## CBrN (#107)
DFT (LDA) results
E_f: 0.44 eV/atom
lab value: CBrN (Pmmn): formation enthalpy 33.58 kcal/mol, or 0.4854 eV/atom (298 K)